Calculated properties

[NbO(H₂PO₄)₂(OH)(H₂O)₂](aq), distorted octahedral, singlet, ligand bound by 2 phosphoryl O, protonated at phosphoryl O ×4; ligand, in any protonation state: phosphate / B3LYP-D4/C-PCM with no outer waters / minimum Nb–O_phosphoryl distance: 2.002 angstrom / longest bond length from Nb to the ligand's phosphoryl O: 2.054 angstrom / Nb–O(oxo) bond distance: 1.723 angstrom / d(Nb–OH): 1.922 angstrom / shortest Nb–O_w bond distance: 2.204 angstrom / length of the longest niobium–water bond: 2.442 angstrom